DFT results

We ran rev-vdW-DF2 with HSE06 band edges on a substitutional arsenic impurity at the carbon site in monoclinic boron carbide in Cm (Wyckoff 2a site with 6 B neighbours, mean distance 1.74 Å, chemical potentials set to the elemental phases) (remark: not converged with the cell's size; not checked against measurements) and found that its formation energy for E_F in the middle of the band gap is 3.23 eV and its energetically most favorable charge state, Fermi level halfway between VBM and CBM is 1 e.

We ran r2SCAN with HSE06 band edges on a substitutional gallium impurity at the hafnium site in triclinic ordered Hf0.5Zr0.5O2 in P-1 (ordered alloy, elemental reference states for all atomic chemical potentials) (remark: not checked against measurements) and found that its formation energy for E_F in the middle of the band gap is 6.45 eV and its energetically most favorable charge state, Fermi level halfway between VBM and CBM is -1 e.

When titanium in an interstitial position in rhombohedral perovskite lanthanum aluminate (atoms exchanged with reservoirs of the pure elements) is calculated with r2SCAN with HSE06 band edges (remark: a lower state may be missing; the guest may have taken a host atom's site; not checked against measurements), the formation energy for E_F in the middle of the band gap is 3.72 eV and the energetically most favorable charge state, Fermi level halfway between VBM and CBM is 4 e.

We ran r2SCAN with HSE06 band edges on Nb on Ga's site in zinc-blende GaAs in F-43m (with the pure elements as reservoirs) (remark: not checked against measurements) and found that its formation energy for E_F in the middle of the band gap is 1.69 eV and its energetically most favorable charge state, Fermi level halfway between VBM and CBM is 0.00 e.

We ran rev-vdW-DF2 with HSE06 band edges on a substitutional erbium impurity at the aluminum site in 2H-aluminum nitride (atoms exchanged with reservoirs of the pure elements) (remark: not converged with the cell's size; the guest's 4f shell is frozen; not checked against measurements) and found that its formation energy for E_F in the middle of the band gap is 1.50 eV and its energetically most favorable charge state, Fermi level halfway between VBM and CBM is 0.00 e.

We ran r2SCAN with HSE06 band edges on a substitutional chromium impurity at the niobium site in B-niobium pentoxide in C2/c (atoms exchanged with reservoirs of the pure elements) (remark: not checked against measurements) and found that its formation energy for E_F in the middle of the band gap is 4.46 eV and its energetically most favorable charge state, Fermi level halfway between VBM and CBM is 0.00 e.

When a substitutional yttrium impurity at the zirconium site in tetragonal zirconia (atoms exchanged with reservoirs of the pure elements) is calculated with HSE06 (remark: a hybrid suits this metal reservoir poorly; not checked against measurements), the formation energy for E_F in the middle of the band gap is 0.57 eV, the energetically most favorable charge state, Fermi level halfway between VBM and CBM is -1 e and the formation energy in the -1 charge state with the Fermi level at the valence band maximum is 3.44 eV.

When a substitutional germanium impurity at the gallium site in CuAu-ordered Ga0.5Al0.5As (ordered alloy, elemental reference states for all atomic chemical potentials) is calculated with rev-vdW-DF2 with HSE06 band edges (remark: not checked against measurements), the formation energy for E_F in the middle of the band gap is 1.00 eV and the energetically most favorable charge state, Fermi level halfway between VBM and CBM is 1 e.

When a substitutional phosphorus impurity at the sulfur site in hawleyite (cadmium sulfide) (atoms exchanged with reservoirs of the pure elements) is calculated with r2SCAN with HSE06 band edges (remark: not checked against measurements), the formation energy for E_F in the middle of the band gap is 2.50 eV and the energetically most favorable charge state, Fermi level halfway between VBM and CBM is -1 e.

We ran r2SCAN with HSE06 band edges on a substitutional tantalum impurity at the zinc site in wurtzite zinc oxide in P63mc (atoms exchanged with reservoirs of the pure elements) (remark: an unsure finite-size correction; not checked against measurements) and found that its formation energy for E_F in the middle of the band gap is -3.84 eV and its energetically most favorable charge state, Fermi level halfway between VBM and CBM is 3 e.

When a substitutional germanium impurity at the phosphorus site in zincblende gallium phosphide in F-43m (atoms exchanged with reservoirs of the pure elements) is calculated with r2SCAN with HSE06 band edges (remark: not checked against measurements), the formation energy for E_F in the middle of the band gap is 1.36 eV and the energetically most favorable charge state, Fermi level halfway between VBM and CBM is -1 e.

When nickel in an interstitial position in beta-gallium oxide (atoms exchanged with reservoirs of the pure elements) is calculated with HSE06 (remark: a lower state may be missing; a hybrid suits this metal reservoir poorly; not checked against measurements), the formation energy for E_F in the middle of the band gap is 0.84 eV, the energetically most favorable charge state, Fermi level halfway between VBM and CBM is 2 e, the formation energy in the +4 charge state with the Fermi level at the valence band maximum is -4.12 eV, the formation energy in the +3 charge state with the Fermi level at the valence band maximum is -3.79 eV, the formation energy in the +2 charge state with the Fermi level at the valence band maximum is -3.38 eV and the formation energy in the +1 charge state with the Fermi level at the valence band maximum is -0.76 eV.

We ran HSE06 on Pd on Si's site in zinc-blende GeSi in F-43m (with the pure elements as reservoirs) (remark: a hybrid suits this metal reservoir poorly; not checked against measurements) and found that its formation energy for E_F in the middle of the band gap is 1.10 eV, its energetically most favorable charge state, Fermi level halfway between VBM and CBM is 0.00 e, its formation energy in the 0 charge state with the Fermi level at the valence band maximum is 1.10 eV and its formation energy in the -1 charge state with the Fermi level at the valence band maximum is 1.86 eV.

We ran HSE06 on a substitutional palladium impurity at the germanium site in tetragonal ordered Ge0.25Si0.75 in P-4m2 (ordered alloy, elemental reference states for all atomic chemical potentials) (remark: a hybrid suits this metal reservoir poorly; not checked against measurements) and found that its formation energy for E_F in the middle of the band gap is 0.93 eV, its energetically most favorable charge state, Fermi level halfway between VBM and CBM is 0.00 e, its formation energy in the +1 charge state with the Fermi level at the valence band maximum is 0.80 eV, its formation energy in the 0 charge state with the Fermi level at the valence band maximum is 0.93 eV and its formation energy in the -1 charge state with the Fermi level at the valence band maximum is 1.77 eV.

When a substitutional ruthenium impurity at the tungsten site in 2H-tungsten disulfide in P63/mmc (atoms exchanged with reservoirs of the pure elements) is calculated with r2SCAN+rVV10 with HSE06 band edges (remark: not checked against measurements), the formation energy for E_F in the middle of the band gap is 2.92 eV and the energetically most favorable charge state, Fermi level halfway between VBM and CBM is 0.00 e.

We ran HSE06 on manganese in an interstitial position in diamond cubic silicon in Fd-3m (atoms exchanged with reservoirs of the pure elements) (remark: a lower state may be missing; a hybrid suits this metal reservoir poorly; not checked against measurements) and found that its formation energy for E_F in the middle of the band gap is 1.26 eV, its energetically most favorable charge state, Fermi level halfway between VBM and CBM is 1 e, its formation energy in the +2 charge state with the Fermi level at the valence band maximum is 0.29 eV, its formation energy in the +1 charge state with the Fermi level at the valence band maximum is 0.69 eV and its formation energy in the 0 charge state with the Fermi level at the valence band maximum is 1.65 eV.

When interstitial Mg in 4H-SiC in P63mc (with the pure elements as reservoirs) is calculated with HSE06 (remark: a lower state may be missing; not checked against measurements), the formation energy for E_F in the middle of the band gap is 5.28 eV, the energetically most favorable charge state, Fermi level halfway between VBM and CBM is 2 e and the formation energy in the +2 charge state with the Fermi level at the valence band maximum is 2.15 eV.

We ran r2SCAN+rVV10 with HSE06 band edges on a substitutional phosphorus impurity at the antimony site in cubic aluminum antimonide (atoms exchanged with reservoirs of the pure elements) (remark: not checked against measurements) and found that its formation energy for E_F in the middle of the band gap is -0.55 eV and its energetically most favorable charge state, Fermi level halfway between VBM and CBM is 0.00 e.

When interstitial N in C in Fd-3m (with the pure elements as reservoirs) is calculated with r2SCAN with HSE06 band edges (remark: a lower state may be missing; not checked against measurements), the formation energy for E_F in the middle of the band gap is 9.90 eV and the energetically most favorable charge state, Fermi level halfway between VBM and CBM is 0.00 e.

When a substitutional hydrogen impurity at the nitrogen site in orthorhombic silicon carbodiimide nitride in Aea2 (Wyckoff position 8b, coordinated by 1 C at an average distance of 1.21 Å, chemical potentials referenced to the elemental phases (Δμ_i = 0)) is calculated with r2SCAN with HSE06 band edges (remark: not checked against measurements), the formation energy for E_F in the middle of the band gap is 2.32 eV and the energetically most favorable charge state, Fermi level halfway between VBM and CBM is 0.00 e.

When aluminum in an interstitial position in cubic perovskite strontium titanate (atoms exchanged with reservoirs of the pure elements) is calculated with HSE06 (remark: a lower state may be missing; not checked against measurements), the formation energy for E_F in the middle of the band gap is -1.47 eV, the energetically most favorable charge state, Fermi level halfway between VBM and CBM is 3 e and the formation energy in the +3 charge state with the Fermi level at the valence band maximum is -6.46 eV.

We ran r2SCAN with HSE06 band edges on carbon in an interstitial position in rutile titanium dioxide (atoms exchanged with reservoirs of the pure elements) (remark: a lower state may be missing; not checked against measurements) and found that its formation energy for E_F in the middle of the band gap is -0.93 eV and its energetically most favorable charge state, Fermi level halfway between VBM and CBM is 4 e.

When a substitutional ruthenium impurity at the gallium site in monoclinic ordered Ga0.125Al0.875N in Cm (ordered alloy, elemental reference states for all atomic chemical potentials) is calculated with rev-vdW-DF2 with HSE06 band edges (remark: not checked against measurements), the formation energy for E_F in the middle of the band gap is 4.66 eV and the energetically most favorable charge state, Fermi level halfway between VBM and CBM is 1 e.

When silicon in an interstitial position in wurtzite indium nitride (atoms exchanged with reservoirs of the pure elements) is calculated with HSE06 (remark: an unsure finite-size correction; a lower state may be missing; not checked against measurements), the formation energy for E_F in the middle of the band gap is -0.99 eV, the energetically most favorable charge state, Fermi level halfway between VBM and CBM is 4 e and the formation energy in the +4 charge state with the Fermi level at the valence band maximum is -2.35 eV.